Simulation summary

CuFe2Pd3 in P4/mmm, lattice fixed to that of Fe2Pd3Au | HSE | density of states within about 0.2 eV of the Fermi energy: 0.302 states/eV per atom | spin polarisation in the vicinity of the Fermi level: -31.06 % | highest spin moment of any atom: 3.595 Bohr magnetons
BaC2Fe2 in I4/mmm, (001) biaxial strain, ε∥ = +3%, ε⊥ = 0 | revTPSS | density of states within about 0.2 eV of the Fermi energy: 0.536 states/eV per atom